O at a subsurface interstitial site of FM Ni(100) (O in its lowest-energy position at 2.15–4.3 Å depth, 1.8 atoms nm⁻²) was studied in rev-vdW-DF2 (remark: this method missed its lab check on pure metals), where its absorption energy (O taken from gaseous H2O minus H2, negative if exothermic) equals 2.58 eV and its energy relative to O on the surface equals 3.01 eV.
B in a subsurface interstitial site below the N-terminated (10-11) face of TaN in the ε phase (1.2 B atoms/nm², lowest-energy site within 2.15 Å below the surface) was studied in r2SCAN+rVV10 on rescaled rev-vdW-DF2 geometries (remark: the same calculation in rev-vdW-DF2 missed its lab check on pure metals; metastable, as a structure with a displaced host atom lies over 1 eV lower), where its absorption energy (B taken from gaseous BH3 minus 3/2 H2, negative if exothermic) equals 1.56 eV and its energy relative to B on the surface equals 1.92 eV.
Within BEEF-vdW on rescaled rev-vdW-DF2 geometries, subsurface interstitial S under the Si/Ti-terminated Ti5Si3(0001) surface (2.1 S atoms/nm², most stable site up to 2.15 Å deep) (remark: the same calculation in rev-vdW-DF2 missed its lab check on pure metals) is found to have an absorption energy (S taken from gaseous H2S minus H2, negative if exothermic) of -2.58 eV and an energy relative to S on the surface of 0.42 eV.